First-principles data

compound & space group & system & functional & remark & result \\
\hline
HfVGe & I4/mmm & (001) face & PBEsol & - & surface energy 2.12 J/m² \\
Ti8N5 & C2/m & - & r2SCAN & - & formation energy -1.61 eV per atom \\
In2CrTe4 & C2/m & - & HSE06+D3 & - & formation energy -0.42 eV per atom \\
chalcopyrite cadmium germanium diarsenide & I-42d & - & r2SCAN & - & volume 25.2 Å³ per atom \\
LaSb3O9 & Cmcm & (010) face & r2SCAN & - & surface energy 1.28 J/m² \\
Cd5ZnO6 & C2/m & interstitial Si & r2SCAN & may include the filling of a band & binding energy of one added Si atom 0.02 eV \\
YHf3N & Pmn21 & - & r2SCAN & - & elongation of the equilibrium shape 1.06; flatness of the equilibrium shape 1.195; share of the equilibrium shape on its main form of face 36 %; mean surface energy of the equilibrium shape 1.69 J/m²; formation energy of a 5 nm particle -0.450 eV per atom; sphericity of the equilibrium shape 0.94 \\
Ti2V2C3 & C2/m & (31-1) surface & PET-MAD & - & adsorption energy of whole CO by a learned potential, which relaxed the structures -2.10 eV \\
Nb2Co12P7 & P-6 & - & r2SCAN & - & bulk modulus 241 GPa \\
Eu7Er8TiTe16 & R-3m & - & r2SCAN+rVV10 & - & density 7.77 g/cm³; energy above competing phases 48 meV/atom; states at Fermi level 0.42 per eV per atom \\
Mg2Si2SbP3 & C2 & - & HSE06 & - & computed least direct gap 1.60 eV; computed band gap with spin-orbit coupling 1.57 eV; density 2.92 g/cm³; energy above competing phases 62 meV/atom \\
4H-zinc monosulfide & - & Cu_i & the study of a defect in DD-RSH-CAM (with r2SCAN's lattice and size correction) & - & defect's donor level by DD-RSH-CAM, below the conduction-band bottom 0.05 eV; defect's deepest level by DD-RSH-CAM, from the nearer band edge 0.05 eV \\
magnesium zirconium trioxide (MgZrO3) & R-3 & (11-20) face & r2SCAN & - & semilocal ionisation energy 7.64 eV; semilocal electron affinity 2.54 eV \\
Mg3NiO4 & Pm-3m & (100) face & r2SCAN+U+rVV10 & - & surface energy 1.32 J/m² \\
Hg3BeTe4 & I-42m & - & HSE06 & - & computed least direct gap 0.87 eV \\
KScO2 & R-3m & - & r2SCAN & - & bulk modulus 109 GPa \\
Ag3Tl3P2 & R-3m & - & r2SCAN+rVV10 & - & magnetic moment 0.00 μB per atom \\
orthorhombic barium metatitanate & - & - & the study of doping limits (r2SCAN, against HSE06's band edges) & - & n-type doping limit below the conduction-band bottom -0.67 eV; p-type doping limit above the valence-band top 1.04 eV \\
SrPd3Bi2 & C2/m & (100) face & the study of adsorption in HSE06+D4 (starting from r2SCAN's structures) & - & adsorption energy of H by HSE06+D4 -0.23 eV; adsorption energy of S by HSE06+D4 -1.13 eV; adsorption energy of H less that of S by HSE06+D4 0.90 eV \\
KAuO & I4/mmm & - & r2SCAN & - & formation energy -0.96 eV per atom \\
Sc6CuAl3 & P21/m & - & r2SCAN & - & elongation of the equilibrium shape 1.02; flatness of the equilibrium shape 1.039; share of the equilibrium shape on its main form of face 23 %; mean surface energy of the equilibrium shape 1.35 J/m²; formation energy of a 5 nm particle -0.120 eV per atom; sphericity of the equilibrium shape 0.95 \\
TiTa3O6 & R-3 & (10-11) face & r2SCAN+rVV10 & - & surface energy 1.16 J/m² \\
ScIn3N4 & Cm & (11-1) face & r2SCAN & - & surface energy 1.48 J/m² \\
Ni2(TeO3)Cl2 & P21/m & - & r2SCAN+U+rVV10 & - & shear modulus 27 GPa; Young's modulus 71 GPa \\